Computed values

[r2SCAN with a full core hole] non-crystalline In–Ga–Zn oxide with [In]:[Ga]:[Zn] = 2:1:1, mean spectrum of 64 random O atoms, defect-free, 1 eV broadening, energy scale calibrated to ZnO's measured peak (remark: such values missed their lab check; a learned potential made the glass): onset of the O K-edge absorption (where the cross-section reaches 0.25 Mb) = 531.80 eV, centroid of the O K-edge absorption (over 528 to 548 eV) = 538.43 eV, peak energy of the O K-edge absorption (1st of 2 peaks) = 533.8 eV, peak energy of the O K-edge absorption (2nd of 2 peaks) = 537.7 eV
[HSE06] wurtzite aluminum nitride [P63mc], cobalt-on-aluminum substitution (CoAl), net spin 3 μB at charge -1 and 2 μB at charge -2 (remark: such energies were too low in their lab check): vertical photoionization energy (electron release from charge -2) = 0.74 eV, vertical emission energy if radiative (hole capture at charge -2) = 4.85 eV
[r2SCAN ΔSCF on r2SCAN+rVV10 geometries] clean monoclinic ZrO2(-111) slab, surface Zr atom (bonded to 6 O, and to 2 Br of the adsorbate; 1.3 Å below the adsorbate-free surface's top heavy atom) beside reacted Br2 (split into Br (on Zr) and Br (on O and Zr)), coverage 0.75 per nm² (remark: its lab check passed, but had no case like this; other products may be lower; less sure for a transition metal in a compound): core-level Zr 3d5/2 binding-energy shift (relative to the substrate's own line) = 0.03 eV, initial-state part of the Zr 3d5/2 shift (relative to the substrate's own line) = 0.13 eV, final-state (screening) part of the Zr 3d5/2 shift (relative to the substrate's own line) = -0.10 eV
[HSE06 ΔSCF on r2SCAN geometries] amorphous indium-gallium oxide (1:2 In:Ga), Ga atom (neighbours O at 1.87, 1.96, 1.97 and 2.00 Å; H at 1.70 Å; nearest metal Ga at 3.04 Å; 1.7 Å from the defect) at an O vacancy holding one H (charge -1; as H on metal; the missing O was bonded to 3 In and 1 Ga; nearest metals Ga at 1.8 Å, In at 2.2 Å, In at 2.4 Å, In at 2.7 Å and Ga at 2.8 Å) (remark: not checked against measurements; a learned potential made the glass; metals trap two of the electrons, and in HSE06 such forms are almost never as stable as charge +1; includes a lasting rearrangement of the glass; without the cell's charged background, about 0.2 eV higher per unit of positive charge): core-level Ga 2p binding-energy shift (relative to its element's mean in the defect-free film) = 0.34 eV
[DLPNO-CCSD(T)/CBS//B3LYP-D4 plus ωB97M-V/SMD solvation] Ge–Si oxidation by ClO⁻(aq) in SiGe modeled as the GeH2(OH)-SiH3 cluster, 3 further explicit waters, etchant at 1 mol/L, multistep oxidation (remark: this method missed its lab check; no saddle was found, so a constrained structure stands in for it): Gibbs energy of the first transition state relative to the separated reactants (Ge-O forms, 25 °C) = 42.8 kJ/mol
[r2SCAN+rVV10] H adsorbed on clean Rh(100), coverage 7.0 nm⁻², 1.15 nm² cell (remark: its electronic state is in doubt; this method missed its lab check on level shifts): work function = 5.48 eV, change in work function from the unmodified surface = 0.28 eV
[LC-ωPBE-D3(BJ)/SMD//B3LYP-D4] the aqueous cleavage of the Si-H bond of Si-H on the dimer of a nine-atom cage cut from Si(100) and capped with H (a cluster model of silicon) by NH2O⁻, 3 further explicit waters, etchant at 1 mol/L, an alternative to the lowest path found, associative path (remark: this method missed its lab check): Gibbs energy barrier at 25 °C (largest rise from the reactants or any minimum reached first) = 88.6 kJ/mol
[HSE06 on r2SCAN+rVV10 geometries] perovskite-type SrTiO3 in which barium replaces 6 of the strontium atoms and zirconium replaces 6 of the titanium atoms in 8 formula units, one quasi-random cell, stress-free, space group Cm (remark: not checked against measurements): theoretical band gap = 4.35 eV
[ωB97M-V/SMD//B3LYP-D4] hydrolysis of the Si–O bond in SiF3-OHf(OH)3 (hafnium silicate cluster model) by water in aqueous solution, 3 further explicit waters, in pure water, associative path (remark: this method missed its lab check; includes the metal's uptake of water; the metal may hold too few waters; forms with a further bridge, which can be much lower, were left out): Gibbs energy of the reactant complex relative to the separated reactants (25 °C) = -50.9 kJ/mol, Gibbs energy of the first transition state relative to the separated reactants (Si-O forms and H transfer, 25 °C) = -26.1 kJ/mol, Gibbs energy of the first intermediate relative to the separated reactants (adduct, 25 °C) = -57.2 kJ/mol, Gibbs energy of the second transition state relative to the separated reactants (2 H transfers, 25 °C) = -14.0 kJ/mol, Gibbs energy of the second intermediate relative to the separated reactants (adduct, 25 °C) = -37.2 kJ/mol, Gibbs energy of the third transition state relative to the separated reactants (Si-O forms, 25 °C) = -19.0 kJ/mol
[ωB97M-V/C-PCM//B3LYP-D4] the aqueous cleavage of the In-N bond of In(OH)F(H2O)-NHIn(OH)2(H2O) (a cluster model of InN) by HCl, 3 further explicit waters, etchant at 1 mol/L, its parts already together, a path on which the metal first binds the new group (remark: this method missed its lab check; the change with temperature is unreliable; the metal has fewer neighbors than in many solids, so may react far more easily than its film; the metal may hold too few waters; ωB97M-V's barriers on metals are below measured ones; forms with a further bridge, which can be much lower, were left out): log10 of the Eyring rate per bond in s⁻¹ (80 °C, 1 mol/L of preassociated etchant) = 2.2
[HISS] an O vacancy with added 2 F near the interface of Al2O3 on GaN(0001), 1.1 Å into the amorphous Al2O3 from interface 2, the N face, (000-1), of GaN against Al2O3 (remark: one site in one model; the defect moves or rebonds away from this site; not checked against measurements): passivation reaction energy (negative if exothermic) exchanging atoms with F2 molecules (Fermi level at mid-gap of GaN) = -9.43 eV, passivation reaction energy (negative if exothermic) from 2 HF, releasing H2 (Fermi level at mid-gap of GaN) = -3.34 eV
[PBEsol] chlorine migration along a Σ5 [001](310) symmetric tilt grain boundary of bcc-W (remark: the same calculation in r2SCAN missed its lab check): activation energy including any defect formation (along [001]) = 1.14 eV, activation energy including any defect formation (along [1-30]) = 1.14 eV, activation energy in the easiest direction minus the bulk's = -2.89 eV, activation energy in the easiest direction minus the bulk's, plus the segregation energy = -4.76 eV
[r2SCAN+rVV10 on rescaled r2SCAN geometries] orthorhombic iridium monosilicide [Pnma], one Ar atom captured by the Ir monovacancy, Ar next to 1 Ir and 5 Si, host Si displaced off the lattice sites, including the vacancy's formation, Ar taken from Ar gas, removed Ir referred to the pure element (remark: not checked against measurements): solution energy (without zero-point energy) = 7.67 eV, solution energy (with zero-point energy from r2SCAN) = 7.72 eV
[rev-vdW-DF2] adsorbate-free Mo(110), band of the symmetric N-C stretch of CH3 bonded to N (one mode per cell) at the reacting site before the step NMe2* + H* → HNMe2 (earlier: HNMe2 dissociates at a bond to H), 1.1 nm² cell: mean length of the stretching bonds = 1.473 Å
[HSE06 ΔSCF on r2SCAN+rVV10 geometries] clean monoclinic HfO2(-111) slab, surface O atom (bonded to 2 Hf, and to Ta of the adsorbate; 0.1 Å above the adsorbate-free surface's top heavy atom) beside reacted TaF5 (split into F4Ta (on Hf and O) and F (on Hf)), coverage 0.76 per nm² (remark: its lab check passed, but had no case like this; other products may be lower): core-level O 1s binding energy (from the vacuum level of the adsorbate-free surface, calibrated to one measured line) = 535.89 eV, core-level O 1s binding-energy shift (relative to the substrate's own line) = 0.40 eV
[RPBE//r2SCAN+rVV10] β-Si3N4(0001) with 6.0 NH2 and 6.0 NH per nm², reaction N-H* + Zr(OMe)4 → N-Zr(OMe)3* + MeOH (first ligand exchange), 1.50 nm² cell (remark: r2SCAN+rVV10 missed its lab check on barriers; the path ends above the lowest product, and the step's own rise may be far lower): overall barrier (largest rise from any state to a later one, desorption included) = 1.22 eV
[HSE06] monoclinic tungsten trioxide [P21/c], iridium-on-tungsten substitution (IrW): zero phonon line (electron capture at charge 0) = 1.65 eV, relaxation energy (electron capture at charge 0) = 0.75 eV, mean phonon energy (electron capture at charge 0) = 89 meV, lower bound on the Huang Rhys factor (electron capture at charge 0) = 8.5, classical barrier to nonradiative capture (electron capture at charge 0) = 0.27 eV, emission peak if radiative (electron capture at charge 0) = 0.89 eV
[r2SCAN+rVV10//rev-vdW-DF2] AlH3(N(CH3)3) adsorbed on Al/Cu-terminated η2-CuAl(001) (axes b < c < a) (remark: the same calculation in rev-vdW-DF2 missed its lab check): adsorption energy (negative if bound) = -2.48 eV, formation energy (against Al(s), CH4(g), NH3(g) and H2(g)) = 0.45 eV
[RPBE//r2SCAN+rVV10] hydroxylated (101) surface of α-cristobalite SiO2, 4.9 OH nm⁻², all single silanols, reaction O-Cu(dmap)* + N2H4 → O-Cu(NHNH2)* + Hdmap (co-reactant's ligand exchange; following O-H* + Cu(dmap)2 → O-Cu(dmap)* + Hdmap; the grafted Cu is bonded to one O and one OH of the surface; dmap = 1-dimethylamino-2-propoxo), 1.63 nm² cell (remark: not checked against measurements; the reference surface relaxed to a lower form): adsorption energy before reaction (negative if bound) = -0.38 eV, reaction energy (from the separated reactants to the separated products) = 0.00 eV, reaction energy (from the separated reactants to the separated products, at the best site found) = -0.31 eV, reaction energy (from the separated reactants to the adsorbed products, before desorption) = -0.02 eV, desorption energy of the gaseous product = 0.02 eV
[rev-vdW-DF2] atomic I adsorbed on Si-terminated tetragonal MoSi2(112) precovered with 5.6 I per nm², 1.24 nm² cell (remark: the surface itself rearranges; the layer rearranges into a higher form than its reference, and a lower one may exist): shortest bond from adsorbate I to surface Si = 2.51 Å, shortest bond from adsorbate I to surface Mo = 2.88 Å
[HSE06] an O vacancy with added NH near the interface of amorphous SiO2 on amorphous InGaZnO4, 0.3 Å into the amorphous SiO2 from interface 1 (remark: one site in one model; the passivant doesn't stay bonded at the defect): net spin moment (charge state +6) = 0.00 μB
[r²SCAN] Mo_Al at the CSL interface between NiAl(110) and bcc Ta(110), one solute atom per 0.70 nm², matched at 2:3 surface cells, rotated by 0°, Ta strained by 0.1% and 0.1% (remark: not checked against measurements; an idealized interface, with no sites tried inside the Ta; the conductor would break within itself first): free-surface segregation energy from a substitutional site in bulk NiAl (negative if bound) (solute on the Ta fracture surface) = 1.38 eV
[r²SCAN] non-crystalline In–Ga–Zn oxide with [In]:[Ga]:[Zn] = 3:1:1, Ga atom (bonded to 4 O; 3.69 Å from the defect) at an O vacancy (charge 0; the missing O was bonded to 3 In; nearest metals In at 1.7 Å, In at 1.9 Å, In at 2.0 Å, In at 3.6 Å and Zn at 3.7 Å) (remark: not checked against measurements; a learned potential made the glass; with the core hole its sign may differ): initial-state Ga 1s binding-energy shift (relative to its element's mean in the defect-free film) = -0.02 eV, initial-state Ga 1s binding-energy shift (relative to the same atom without the defect) = 0.07 eV
[r²SCAN] amorphous In-Ga oxide (In:Ga = 3:1), O atom (bonded to 2 In and 2 Ga; 2.90 Å from the defect) at an O vacancy (charge +2; the missing O was bonded to 4 In; nearest metals In at 2.5 Å, In at 2.6 Å, In at 2.7 Å, In at 2.8 Å and Ga at 2.9 Å) (remark: such values missed their lab check; a learned potential made the glass): quadrupole coupling C_Q of ¹⁷O = 2.70 MHz, field-gradient asymmetry η = 0.11